Computed values

formula; symmetry; system; functional; remark; result
TaWN2; Pmm2; -; DFT-r2SCAN; -; electronic density of states near the Fermi level (within about 0.4 eV) 0.382 states/eV per atom
delafossite PdCoO₂(112̄0) surface; -; 7.0 Å film; DFT-PBEsol; -; "average nearest-neighbor distance ⟨dNN⟩ 1.879 Å; separation of the film's two opposite outermost atomic planes 5.602 Å; minimum nearest-neighbour distance 1.805 Å"
GaPb₂Sn₂; No. 13; -; DFT-PBEsol; -; volume 27.1 Å³ per atom
BPS₄; No. 23; neutral B vacancy (V_B), under +2.4% of biaxial strain in the (001) plane, 36-atom cell; rev-vdW-DF2; -; "mean radial displacement of the defect's first coordination shell (positive outward) 0.188 Å; maximum host-atom displacement 0.227 Å"
Sn; -; (111) slab, about 8 Å thick; DFT-HSE06; doubtful: this k-mesh is coarse for a metal; WF 3.53 eV
K3B2Nb3O12; P31m; Ba substituting for K, 1 in 6; TPSS; doubtful: it includes the strain energy of another functional's geometry; substitutional energy -2.00 eV
In₃GaO₆; No. 146; -; DFT-HSE06; -; calculated band gap 2.99 eV
MgAl₂Si₂; -; (112̄0) slab, about 8 Å thick (on the ordered crystal's own axes), with Sn for the outermost Al; DFT-HSE06; doubtful: this k-mesh is coarse for a metal; WF 4.48 eV
Re₃N(112̄0) surface; No. 187; 8.4 Å film; DFT-PBEsol; -; surface energy σ 4.06 J/m2
Ga₂Al₂N₃As; No. 156; -; DFT-PBE; -; electronic density of states near the Fermi level (within about 0.4 eV) 0.152 states/eV per atom
ScTaGe₄; No. 22; -; DFT-PBE; -; electronic density of states near the Fermi level (within about 0.4 eV) 0.367 states/eV per atom
GeSiC₂(110) surface; No. 122; 6.4 Å film, hydrogen-capped; DFT-PBE; -; ionization potential (IP) 4.90 eV
Mg₄I₅Br₃; -; two-dimensional structure; DFT-PBEsol; -; ionization potential (IP) 6.42 eV
PbGeCSi; No. 160; -; DFT-PBE; -; "lattice parameter along the a axis 3.870 Å; c-axis lattice parameter 18.96 Å"
Sn₂SSe; No. 11; -; rev-vdW-DF2; -; "lattice parameter along the a axis 4.411 Å; unit-cell edge length b 4.112 Å; c-axis lattice parameter 11.45 Å; theoretical density 5.571 g/cc; average nearest-neighbor distance ⟨dNN⟩ 2.700 Å; β (conventional cell) 90.02 °"
Li₈Au₄Ga₂AsP; No. 6; -; PET-OMat-S (machine-learned potential); -; B0 62 GPa